First-principles data

r²SCAN+rVV10//rev-vdW-DF2 run on CH3CH2CH2C on the (10-15) surface of ruthenium (remark: the same calculation in rev-vdW-DF2 missed its lab check) finished: formation energy (against CH4(g) and H2(g)) = 2.01 eV
rev-vdW-DF2 run on subsurface nitrogen occupying an interstitial position in Cu(111), 2.0 N atoms/nm², most stable site up to 2.15 Å deep finished: vibrational frequency of N in the fixed host (lowest of three modes) = 432 cm⁻¹, vibrational frequency of N in the fixed host (middle of three modes) = 508 cm⁻¹, vibrational frequency of N in the fixed host (highest of three modes) = 513 cm⁻¹
HSE06 on r²SCAN+rVV10 geometries run on polar orthorhombic (Pca21) Hf0.5Zr0.5O2 with Al on 6.25% of the cation sites and compensating vacancies on 1.56% of the O sites, clamped to the polar phase's (001) plane at -3% biaxial strain, in its own lowest orientation, one quasi-random Hf15Zr15Al2O63 cell (remark: not checked against measurements) finished: calculated band gap (counting any defect levels) = 5.2 eV
transition-state theory on ωB97M-V//r²SCAN+rVV10 with a CCSD(T) cluster correction run on β-Si3N4(0001) with a NH2 coverage of 6.0 nm⁻² and a NH coverage of 6.0 nm⁻², etch step (*N)2(*NH)Si(NH2) + HF(g) → (*N)2(*NH)SiF + NH3(g) (HF replacing NH2), 1.50 nm² cell (remark: r2SCAN+rVV10 missed its lab check on barriers) finished: log10 of the rate of crossing the barrier in s⁻¹ (from the gas at 1 Torr, per free site, 250 °C) = -1.8, log10 of the rate of crossing the barrier in s⁻¹ (from the gas at 1 Torr, per free site, 600 °C) = -0.1, log10 of the rate constant of crossing the barrier in s⁻¹ (from the adsorbed state, 25 °C) = -4.9, log10 of the rate constant of crossing the barrier in s⁻¹ (from the adsorbed state, 250 °C) = 2.5, log10 of the rate constant of crossing the barrier in s⁻¹ (from the adsorbed state, 600 °C) = 6.5
rev-vdW-DF2 run on diffusion of the Sc vacancy in bulk Al3Sc (remark: the same calculation in r2SCAN missed its lab check) finished: migration barrier = 3.38 eV
r²SCAN+rVV10 run on layered hexagonal phase of GaN containing zinc at 16.7% and zirconium at 16.7% of the cation sites, constrained to stay flat, stress-free, one quasi-random Ga32Zn8Zr8N48 cell finished: mean Bader charge of Ga = 1.68 e, mean Bader charge of Zn = 1.13 e, mean Bader charge of Zr = 2.32 e, mean Bader charge of N = -1.70 e
transition-state theory on HSE06-D3(BJ)//r²SCAN+rVV10 run on amorphous HfO2 surface with an OH density of 6.7 nm⁻², (cyclopentadienyl)tris(dimethylamido)hafnium adsorbed on a full inhibitor layer of ethanol (bound by EtOH + OH* → C2H5O* + H2O; 5.9 per nm²), 1.19 nm² cell (remark: not checked against measurements; one patch of a glass that a learned potential made; with estimated vibrations) finished: Arrhenius activation energy of molecular desorption (250 °C) = 0.74 eV, log10 of the rate constant of molecular desorption in s⁻¹ (150 °C) = 10.3, log10 of the rate constant of molecular desorption in s⁻¹ (250 °C) = 12.0
PBEsol + dilute-defect thermodynamics run on Cu2Al3 [P-3m1], Al vacancy, the 1a Al site (remark: not checked against measurements) finished: effective formation energy at low temperature (stoichiometric crystal) = 0.62 eV
r²SCAN+rVV10 run on amorphous Al2O3 surface with an OH density of 7.2 nm⁻², reaction O-H* + Hf(NMe2)4 → O-Hf(NMe2)3* + HNMe2 (Hf(NMe2)4 = tetrakis(dimethylamido)hafnium) at a full inhibitor layer of ethanol (bound by EtOH + OH* → C2H5O* + H2O; 5.4 per nm²), less one molecule per cell,, 1.11 nm² cell (remark: not checked against measurements; from a constrained structure, not a true saddle; one patch of a glass that a learned potential made; the slab has a lower form) finished: transition-state energy (relative to the separated reactants) = 0.59 eV, activation barrier (from the adsorbed state) = 1.46 eV
r²SCAN run on amorphous 5:1:6 indium-gallium-zinc oxide, O atom (of a hydroxyl; neighbours Zn at 2.12 Å (which has 4 O), Zn at 2.18 Å (4 O), In at 2.22 Å (5 O); H at 0.972 Å; 0.97 Å from the defect) at interstitial H (charge +1; as a hydroxyl; nearest metals Zn at 2.5 Å, Zn at 2.6 Å, In at 2.7 Å, In at 3.0 Å and Zn at 3.3 Å) (remark: not checked against measurements; a learned potential made the glass; without the cell's charged background, about 0.2 eV higher per unit of positive charge; with the core hole its sign may differ) finished: initial-state O 1s binding-energy shift (relative to its element's mean in the defect-free film) = 1.24 eV, initial-state O 1s binding-energy shift (relative to the same atom without the defect) = 1.27 eV
LAK on r²SCAN geometries run on a-InGaZnO4 at a low density of 5.24 g/cm³, Zn atom (bonded to 3 O and 1 H; to 4 O without the defect; 2.02 Å from the defect) at an O vacancy holding two H (charge +2; as one H on metal and a hydroxyl; the missing O was bonded to 2 Ga and 1 Zn; nearest metals Ga at 1.8 Å, Zn at 2.0 Å, Ga at 2.7 Å, Zn at 3.1 Å and Zn at 3.6 Å) (remark: such values missed their lab check; a learned potential made the glass) finished: quadrupole coupling C_Q of ⁶⁷Zn = 40.5 MHz
optB88-vdW//rev-vdW-DF2 run on the reaction MoNF5* → MoF5* + N* on Mo/N-terminated β-Mo2N(001) (remark: this method puts whole depositions too far uphill) finished: reaction energy (each species adsorbed separately) = -1.39 eV
RPBE-D3//r²SCAN+rVV10 run on WF6 adsorbed on hydroxylated bixbyite In2O3(111) with 3.4 × 10¹⁴ bridging OH per cm², coverage 0.56 per nm², intact (remark: not checked against measurements; at best metastable, as a reacted form is lower in r2SCAN+rVV10; a bond of the surface opens) finished: adsorption energy (negative if bound) = -1.03 eV
harmonic transition-state theory on r²SCAN+rVV10//rev-vdW-DF2 run on MoO2Cl(ads) → MoOCl(ads) + O(ads) on the Mo(110) surface (remark: the same calculation in rev-vdW-DF2 missed its lab check on barriers) finished: log10 of the forward rate constant in s⁻¹ (200 °C) = 8.7, log10 of the forward rate constant in s⁻¹ (300 °C) = 9.4, log10 of the forward rate constant in s⁻¹ (400 °C) = 9.9, log10 of the backward rate constant in s⁻¹ (300 °C, per site at unit coverages) = 4.2
r²SCAN+rVV10 run on a 4-atom Mo cluster on α-cristobalite SiO2(101) with 4.9 NH2 per nm², lowest form found, unreacted with the surface (remark: this method missed its lab check; may include a change of the surface itself; rests on an intact structure that is metastable against reacting with the surface; the program warned about an electronic state; the surface is metastable, as it has a lower form) finished: energy to detach one atom as an isolated adatom = 3.37 eV
r²SCAN+rVV10 run on Ir adatom (single) on Ir(111), top layer Ir_3Ti in composition (remark: the added element's arrangement is assumed) finished: distance to the nearest Ir atom (at the easiest hop's saddle) = 2.40 Å, height above the clean surface's outermost atom (at the easiest hop's saddle) = 1.81 Å, Bader charge (at the easiest hop's saddle) = -0.26 e, magnitude of its Hirshfeld spin moment (at the easiest hop's saddle) = 1.26 μB
ωB97X-D3(BJ) run on activated complex through which In(CH3)3 and SiH2I2 exchange ligands in the gas phase to form In(CH3)2I and SiH2ICH3, singlet path finished: Si-C distance (forming bond) = 2.19 Å, Si-C Mayer bond order (forming bond) = 0.68
B3LYP-D4/C-PCM with 12 explicit outer waters run on [Sb(H2PO4)(OH)2(H2O)2] in water, roughly square pyramidal, singlet, ligand bound by 1 phosphoryl O, protonated at phosphoryl O ×2; ligand, in any protonation state: phosphate finished: mean bond length from Sb to the ligand's phosphoryl O = 2.179 Å, mean bond length from Sb to hydroxide = 2.048 Å, mean bond length from Sb to water = 2.639 Å, number of hydrogen bonds donated to the outer waters = 6, number of hydrogen bonds accepted from the outer waters = 6
collision-limit rate theory on PBE0-D3(BJ)//ωB97X-D3(BJ) run on gas-phase protolysis Ni(tmeda)Cl2 + CH3OH → Ni(tmeda)(CH3O)Cl + HCl, tmeda: tetramethylethylenediamine (remark: the same calculation in ωB97M-V missed its lab check on rates; no saddle was found, and the real rate may be far lower) finished: log10 of an upper bound on the rate constant in cm³ molecule⁻¹ s⁻¹ (100 °C, high-pressure limit) = -24.8, log10 of an upper bound on the rate constant in cm³ molecule⁻¹ s⁻¹ (200 °C, high-pressure limit) = -21.7, log10 of an upper bound on the rate constant in cm³ molecule⁻¹ s⁻¹ (300 °C, high-pressure limit) = -19.6, log10 of an upper bound on the rate constant in cm³ molecule⁻¹ s⁻¹ (400 °C, high-pressure limit) = -18.2
HSE run on tetragonal Hf0.5Zr0.5O2 in P42/nmc with Gd at 6.25% and Ce at 3.12% of the cation sites and O vacancies at 1.56% of the O sites for charge neutrality, stress-free, one quasi-random Zr15Hf14Gd2CeO63 cell (remark: not checked against measurements; 4f levels left out) finished: calculated band gap (counting any defect levels) = 4.1 eV
scalar-relativistic r²SCAN run on pair of neutral Ga and Kr atoms in vacuum, lowest electronic state found, relative to the separate atoms (remark: not checked against measurements) finished: interaction energy (2 Å apart) = 3.171 eV, interaction energy (2.2 Å apart) = 1.589 eV, interaction energy (2.4 Å apart) = 0.780 eV, interaction energy (2.6 Å apart) = 0.364 eV, interaction energy (2.8 Å apart) = 0.153 eV, interaction energy (3 Å apart) = 0.050 eV
HSE run on monoclinic (P21/c) ZrO2 with In on 12.5% of the cation sites and Nb on 12.5% of the cation sites, stress-free, one quasi-random Zr24In4Nb4O64 cell (remark: not checked against measurements) finished: shortest edge of the pseudocubic cell = 5.136 Å, middle edge of the pseudocubic cell = 5.171 Å, longest edge of the pseudocubic cell = 5.335 Å
harmonic transition-state theory on RPBE//rev-vdW-DF2 run on N(CH3)3 loss from surface-bound Al(N(CH3)3), with both fragments remaining adsorbed, on Al/Co-terminated CoAl(110) finished: log10 of the forward rate constant in s⁻¹ (200 °C) = 2.9, log10 of the forward rate constant in s⁻¹ (300 °C) = 4.8, log10 of the forward rate constant in s⁻¹ (400 °C) = 6.1, log10 of the backward rate constant in s⁻¹ (300 °C, per site at unit coverages) = 12.1
scalar-relativistic r²SCAN run on pair of neutral He and Se atoms in vacuum, lowest electronic state found, spin-unrestricted finished: expectation value of S² (0.07 Å apart) = 0.00, expectation value of S² (0.1 Å apart) = 0.00, expectation value of S² (0.125 Å apart) = 0.00, expectation value of S² (0.15 Å apart) = 0.00, expectation value of S² (0.2 Å apart) = 0.00, expectation value of S² (0.25 Å apart) = 0.00
HSE run on cubic BN, Si_B (remark: this charge state isn't settled) finished: distance from the Si atom to its nearest neighbour, N (charge +1) = 1.68 Å, displacement of the Si atom from the lattice site (charge +1) = 0.00 Å, distance from the Si atom to its nearest neighbour, N (charge -1) = 1.70 Å, displacement of the Si atom from the lattice site (charge -1) = 0.22 Å
GGA-PBEsol run on Nb_Hf in the Ru(0001)/a-HfO2/Ru(0001) stack, 2.5 Å from the electrode's outer plane at interface 1, at a site bonded to 5 O + 3 Ru, 10.5×10¹³ per cm² (remark: one site in one model; only its sign was checked against measurements) finished: shift of the electron barrier (positive if the effective work function rises) = 0.11 eV
PBEsol on HSE06 geometries run on diamond cubic Si [Fd-3m], C on Si's site next to interstitial N, charge 0, spin 1/2, about C1 symmetry, nucleus: N with 3 Si at 1.73 to 1.79 Å, part of the defect, 1.73 Å from the atom with the most spin finished: isotropic ¹⁴N hyperfine coupling a = 4.25 MHz, axial ¹⁴N hyperfine coupling b (A∥ = a + 2b) = 0.61 MHz, quadrupole coupling eQVzz/h of ¹⁴N = -2.21 MHz, net spin on the atom (in its Voronoi cell) = 0.015 electrons
optB88-vdW//rev-vdW-DF2 run on reaction Ir(cyclo[CCH2CH2CHCHCH2CH2CH])(EtCp)* → Ir(EtCp)* + cyclo[CCH2CH2CHCHCH2CH2CH]* on Si-terminated IrSi(011) (axes b < a < c) (remark: this method puts whole depositions too far uphill) finished: reaction energy (each species adsorbed separately) = -0.69 eV
r²SCAN+rVV10 run on h-BN-like bulk Al0.67Sc0.33N (layers kept flat) with 18.8% of the cations replaced by Be and 6.25% of the N atoms removed for charge compensation, stress-free, one quasi-random Al23Sc16Be9N45 cell (remark: not checked against measurements) finished: lattice constant a = 3.406 Å, lattice constant c = 4.256 Å
DD-RSH-CAM run on zinc-blende GaAs [F-43m], Ag on Ga's site finished: distance from the Ag atom to its nearest neighbour, As (charge 0) = 2.50 Å, displacement of the Ag atom from the lattice site (charge 0) = 0.02 Å
r²SCAN run on amorphous oxide of In and Ga in the atomic ratio 1:1, In atom (with a share of the trapped electrons; neighbours O at 2.09, 2.10, 2.19 and 2.21 Å; nearest metal Ga at 2.97 Å; 1.91 Å from the defect) at an O vacancy (charge 0; the missing O was bonded to 2 In and 1 Ga; nearest metals Ga at 1.7 Å, In at 1.9 Å, In at 2.0 Å, Ga at 3.7 Å and In at 3.7 Å) (remark: not checked against measurements; a learned potential made the glass; the structure isn't a minimum in HSE06; with the core hole its sign may differ) finished: initial-state In 1s binding-energy shift (relative to its element's mean in the defect-free film) = 0.47 eV, initial-state In 1s binding-energy shift (relative to the same atom without the defect) = 0.48 eV
r²SCAN + transition-state theory with r²SCAN vibrations run on YSi [Cmcm], Si on Y's site paired with one Y vacancy (remark: this method missed its lab check on diffusion in compounds; a lower path may exist) finished: log10 of the defect's own diffusion coefficient in cm²/s at 300 °C (along b) = -16.3